r²SCAN run on monoclinic CaSn₂F₆ (space group No. 15) finished: rms displacement at 298 K (F, a) = 0.137 Å, rms displacement at 298 K (F, b) = 0.155 Å, rms displacement at 298 K (F, c) = 0.144 Å
r²SCAN+U run on rhombohedral Ca₄MnF₁₀ (space group No. 166) finished: rms displacement at 298 K (Ca, c) = 0.080 Å, rms displacement at 298 K (Ca, perpendicular to c) = 0.078 Å, rms displacement at 298 K (Mn, c) = 0.083 Å, rms displacement at 298 K (Mn, perpendicular to c) = 0.104 Å, rms displacement at 298 K (F, c) = 0.098 Å, rms displacement at 298 K (F, perpendicular to c) = 0.104 Å
r²SCAN+U run on rhombohedral BaNi₂(AsO₄)₂ (space group No. 148) finished: rms displacement at 298 K (O, c) = 0.099 Å, rms displacement at 298 K (O, perpendicular to c) = 0.085 Å
r²SCAN run on orthorhombic Ba₃MgGeN₄ (space group No. 52) finished: rms displacement at 298 K (Ba, a) = 0.095 Å, rms displacement at 298 K (Ba, b) = 0.106 Å, rms displacement at 298 K (Ba, c) = 0.098 Å, rms displacement at 298 K (Mg, a) = 0.084 Å, rms displacement at 298 K (Mg, b) = 0.076 Å, rms displacement at 298 K (Mg, c) = 0.089 Å
r²SCAN run on SrPdF4 (space group I4/mcm) finished: rms displacement at 298 K (Sr, c) = 0.099 Å, rms displacement at 298 K (Sr, perpendicular to c) = 0.091 Å, rms displacement at 298 K (Pd, c) = 0.082 Å, rms displacement at 298 K (Pd, perpendicular to c) = 0.090 Å, rms displacement at 298 K (F, c) = 0.116 Å, rms displacement at 298 K (F, perpendicular to c) = 0.119 Å
r²SCAN+U run on GaCrF6 (space group R-3) finished: rms displacement at 298 K (Ga, c) = 0.068 Å, rms displacement at 298 K (Ga, perpendicular to c) = 0.072 Å, rms displacement at 298 K (Cr, c) = 0.065 Å, rms displacement at 298 K (Cr, perpendicular to c) = 0.069 Å, rms displacement at 298 K (F, c) = 0.099 Å, rms displacement at 298 K (F, perpendicular to c) = 0.095 Å
r²SCAN+rVV10 run on monoclinic SnGe₂As₃ (space group No. 12) finished: rms displacement at 298 K (Sn, a) = 0.121 Å, rms displacement at 298 K (Sn, b) = 0.099 Å, rms displacement at 298 K (Sn, c) = 0.119 Å, rms displacement at 298 K (Ge, a) = 0.132 Å, rms displacement at 298 K (Ge, b) = 0.096 Å, rms displacement at 298 K (Ge, c) = 0.116 Å
r²SCAN+rVV10 run on orthorhombic LiSrBi (space group No. 62) finished: rms displacement at 298 K (Bi, a) = 0.103 Å, rms displacement at 298 K (Bi, b) = 0.094 Å, rms displacement at 298 K (Bi, c) = 0.104 Å
r²SCAN+rVV10 run on monoclinic LaAlTe₂ (space group No. 6) finished: rms displacement at 298 K (Te, a) = 0.093 Å, rms displacement at 298 K (Te, b) = 0.093 Å, rms displacement at 298 K (Te, c) = 0.088 Å
r²SCAN+rVV10 run on CsGd2Ag3Se5 (space group Cmcm) finished: rms displacement at 298 K (Gd, a) = 0.094 Å, rms displacement at 298 K (Gd, b) = 0.105 Å, rms displacement at 298 K (Gd, c) = 0.092 Å, rms displacement at 298 K (Se, a) = 0.103 Å, rms displacement at 298 K (Se, b) = 0.102 Å, rms displacement at 298 K (Se, c) = 0.100 Å
r²SCAN+U run on CaFe2Si4O12 (space group C2) finished: rms displacement at 298 K (Si, a) = 0.061 Å, rms displacement at 298 K (Si, b) = 0.067 Å, rms displacement at 298 K (Si, c) = 0.060 Å, rms displacement at 298 K (O, a) = 0.079 Å, rms displacement at 298 K (O, b) = 0.084 Å, rms displacement at 298 K (O, c) = 0.079 Å
r²SCAN+rVV10 run on monoclinic Rb₂YBiSe₄ (space group No. 10) finished: rms displacement at 298 K (Bi, a) = 0.106 Å, rms displacement at 298 K (Bi, b) = 0.103 Å, rms displacement at 298 K (Bi, c) = 0.110 Å, rms displacement at 298 K (Se, a) = 0.103 Å, rms displacement at 298 K (Se, b) = 0.098 Å, rms displacement at 298 K (Se, c) = 0.101 Å